DFT results

TaW6N8 (P63/mmc) was studied in a learned potential, on a structure that the potential relaxed and DFT didn't, where its volume by a learned potential, on a structure that it relaxed and DFT didn't equals 10.47 Å³ per atom, its formation energy by a learned potential, on a structure that it relaxed and DFT didn't equals -0.405 eV per atom and its energy above rivals by a learned potential, on a structure that it relaxed and DFT didn't equals 81 meV per atom.

Zn(NH2)F (#19) was studied in DFT-HSE06, where its calculated band gap equals 5.45 eV.

Within r²SCAN+U, NiHf(BO3)2 (R-3) is found to have a lowest optical vibration at Γ of 160 cm⁻¹.

Within DFT-r2SCAN, CsLi2Au4 (P4/mmm) is found to have a net magnetic moment of 0.00 μB/atom.

Sr6Ga2O8(NH2)F (C2) was studied in DFT-r2SCAN, where its volume equals 13.6 Å³/atom.

Within DFT-r2SCAN, Sc6Hf2N7 (#2) is found to have a bulk modulus of 201 GPa.

Within DFT-r2SCAN, Hf2PdPtAlSb (R3m) is found to have a formation energy of -0.97 eV/atom.

A (001) slab of BiIn2O3F3 (#62) was studied in r²SCAN+rVV10 (remark: perhaps lowered by a distortion), where its surface energy equals 0.88 J/m2.

Within r²SCAN+U, Zn2GaMo3O8 (#96) is found to have a volume of 11.6 Å³/atom.

RbGa3F8 (#2) was studied in r²SCAN+rVV10, where its bulk modulus equals 12 GPa.

ThCoGeN (P4/nmm) was studied in DFT-r2SCAN, where its bulk modulus equals 95 GPa.

CsLa3Ir3Si10 (#59) was studied in DFT-r2SCAN, where its net magnetic moment equals 0.00 μB/atom.